Computed values

## full-Heusler LuPd2Sn, r²SCAN geometry
r²SCAN results
mean Fermi velocity vF: 6.73 ×10⁵ m/s